Calculated properties

Zr2Si [I4/mcm], (111) top surface, current in that plane and perpendicular to [10-1], single crystal with fully diffuse surfaces
functional: r2SCAN + a Boltzmann size-effect model
remark: not checked against measurements; its bulk resistivity comes from a calculation that missed its lab check
295 K resistivity of a 5 nm-thick film: 54.3 uOhm cm
295 K resistivity of a 10 nm-thick film: 41.7 uOhm cm
295 K resistivity of a 20 nm-thick film: 34.7 uOhm cm

AlB2-type ScB2, (10-10) top surface, current in that plane and perpendicular to [-12-10], single crystal with fully diffuse surfaces
functional: r2SCAN + a Boltzmann size-effect model
remark: not checked against measurements; its bulk resistivity comes from a calculation that missed its lab check
295 K resistivity of a 5 nm-thick film: 18.4 uOhm cm
295 K resistivity of a 10 nm-thick film: 14.0 uOhm cm
295 K resistivity of a 20 nm-thick film: 11.5 uOhm cm

LiRuIn2 [Fm-3m], (001) top surface, current along [110], single crystal with fully diffuse surfaces
functional: r2SCAN + a Boltzmann size-effect model
remark: not checked against measurements; its bulk resistivity comes from a calculation that missed its lab check
295 K resistivity of a 5 nm-thick film: 22.2 uOhm cm
295 K resistivity of a 10 nm-thick film: 16.9 uOhm cm
295 K resistivity of a 20 nm-thick film: 14.0 uOhm cm

L10 PtCd, (110) top surface, current in that plane and perpendicular to [001], single crystal with fully diffuse surfaces
functional: r2SCAN + a Boltzmann size-effect model
remark: not checked against measurements; its bulk resistivity comes from a calculation that missed its lab check
295 K resistivity of a 5 nm-thick film: 11.5 uOhm cm
295 K resistivity of a 10 nm-thick film: 8.27 uOhm cm
295 K resistivity of a 20 nm-thick film: 6.39 uOhm cm

CaCu5-type SrCu5 [P6/mmm], (11-20) top surface, current along [0001], single crystal with fully diffuse surfaces
functional: r2SCAN + a Boltzmann size-effect model
remark: not checked against measurements; its bulk resistivity comes from a calculation that missed its lab check
295 K resistivity of a 5 nm-thick film: 12.2 uOhm cm
295 K resistivity of a 10 nm-thick film: 9.45 uOhm cm
295 K resistivity of a 20 nm-thick film: 8.10 uOhm cm

B19 MoRh [Pmma], (101) top surface, current along [010], single crystal with fully diffuse surfaces
functional: PBEsol + a Boltzmann size-effect model
remark: not checked against measurements; its bulk resistivity comes from a calculation that missed its lab check; the lattice has imaginary phonons at 295 K in one or more functionals
295 K resistivity of a 5 nm-thick film: 13.7 uOhm cm
295 K resistivity of a 10 nm-thick film: 11.7 uOhm cm
295 K resistivity of a 20 nm-thick film: 10.6 uOhm cm

B2 PdAl [Pm-3m], (001) top surface, current along [100], single crystal with fully diffuse surfaces
functional: r2SCAN + a Boltzmann size-effect model
remark: not checked against measurements; its bulk resistivity comes from a calculation that missed its lab check
295 K resistivity of a 5 nm-thick film: 17.1 uOhm cm
295 K resistivity of a 10 nm-thick film: 12.7 uOhm cm
295 K resistivity of a 20 nm-thick film: 10.1 uOhm cm

B31 NiSi, (111) top surface, current in that plane and perpendicular to [1-10], single crystal with fully diffuse surfaces
functional: r2SCAN + a Boltzmann size-effect model
remark: not checked against measurements; its bulk resistivity comes from a calculation that missed its lab check
295 K resistivity of a 5 nm-thick film: 26.1 uOhm cm
295 K resistivity of a 10 nm-thick film: 17.9 uOhm cm
295 K resistivity of a 20 nm-thick film: 13.5 uOhm cm

Ga [Cmcm], (001) top surface, current along [100], single crystal with fully diffuse surfaces
functional: r2SCAN + a Boltzmann size-effect model
remark: the lattice has imaginary phonons at 295 K in one or more functionals
295 K resistivity of a 5 nm-thick film: 19.0 uOhm cm
295 K resistivity of a 10 nm-thick film: 15.9 uOhm cm
295 K resistivity of a 20 nm-thick film: 14.1 uOhm cm

ZrSi2-type HfSi2, (111) top surface, current in that plane and perpendicular to [10-1], single crystal with fully diffuse surfaces
functional: r2SCAN + a Boltzmann size-effect model
remark: not checked against measurements; its bulk resistivity comes from a calculation that missed its lab check
295 K resistivity of a 5 nm-thick film: 80.2 uOhm cm
295 K resistivity of a 10 nm-thick film: 58.8 uOhm cm
295 K resistivity of a 20 nm-thick film: 47.0 uOhm cm

Ti2AlC MAX phase, averaged over orientations, single crystal with fully diffuse surfaces
functional: r2SCAN + a Boltzmann size-effect model
remark: not checked against measurements; its bulk resistivity comes from a calculation that missed its lab check
295 K resistivity of a 5 nm-thick film: 42.0 uOhm cm
295 K resistivity of a 10 nm-thick film: 29.5 uOhm cm
295 K resistivity of a 20 nm-thick film: 22.7 uOhm cm
295 K resistivity of a 50 nm-thick film: 18.6 uOhm cm

TiNi2Cu [Pmmn], (110) top surface, current along [001], single crystal with fully diffuse surfaces, with the a axis shorter than b
functional: r2SCAN + a Boltzmann size-effect model
remark: not checked against measurements; its bulk resistivity comes from a calculation that missed its lab check
295 K resistivity of a 5 nm-thick film: 54.5 uOhm cm
295 K resistivity of a 10 nm-thick film: 41.7 uOhm cm
295 K resistivity of a 20 nm-thick film: 34.6 uOhm cm